According to r²SCAN, KTlUO<sub>4</sub> (I4mm) has a ΔE(VB1–VB2) of 0.44 eV. At the r2SCAN+rVV10 level, Rb<sub>2</sub>SbBr<sub>5</sub> (I4mm) shows a ΔE(VB1–VB2) of 0.40 eV. According to r²SCAN, Bi<sub>2</sub>(AsO<sub>5</sub>)(OH) (Cm) has a ΔE(VB1–VB2) of 0.15 eV. According to r2SCAN+rVV10, C<sub>18</sub>H<sub>36</sub>N<sub>8</sub>O<sub>8</sub>S<sub>2</sub> (P-1) has a ΔE(VB1–VB2) of 0.00 eV. According to r²SCAN, rhombohedral perovskite HgTiO<sub>3</sub> (R-3c) has a ΔE(VB1–VB2) of 0.00 eV. According to r²SCAN, PbSn(AsO<sub>4</sub>)<sub>2</sub> (C2/m) has a ΔE(VB1–VB2) of 0.04 eV. At the r2SCAN+rVV10 level, C<sub>34</sub>H<sub>22</sub>F<sub>4</sub> (P-1) shows a ΔE(VB1–VB2) of 0.84 eV. According to r²SCAN, Hf2Pd2AlBi (I-42d) has a ΔE(VB1–VB2) of 0.00 eV.